DFT results

We ran DFT (PBEsol) on cubic ordered SnSb0.75As0.25 (space group Pm-3m) (remark: doubtful: the cell and its end members may not have kept one structure) and found that its energy relative to the composition-weighted average of SnAs and SnSb in their Fm-3m forms is 28.43 meV per atom.
When cubic ordered SnSb0.25As0.75 (space group Pm-3m) is calculated with DFT (PBE) (remark: doubtful: the cell and its end members may not have kept one structure), the energy relative to the composition-weighted average of SnAs and SnSb in their Fm-3m forms is 29.98 meV per atom.